Compound & Symmetry & Method & Result \\
\hline
Ni3B7O13Cl & F-43c, #219 & r2SCAN+U & ρ 3.82 g/cc \\
BaZnSbF7 & P21/c, #14 & r2SCAN+SOC & spin splitting of the valence band 0.00 meV; spin-splitting parameter α of the valence band 0.00 eV Å; energy separation of the spin-split conduction bands 0.00 meV; spin-splitting parameter α of the conduction band 0.00 eV Å \\
FeRh18Zn10B8 & P4/mbm & r2SCAN & bulk modulus 218 GPa \\
Pd3Pt4Zn & C2/m & r2SCAN & palladium 4d density of states at the Fermi energy per eV per palladium atom 1.38; platinum 5d density of states at the Fermi energy per eV per platinum atom 1.17; zinc 3d density of states at the Fermi energy per eV per zinc atom 0.007 \\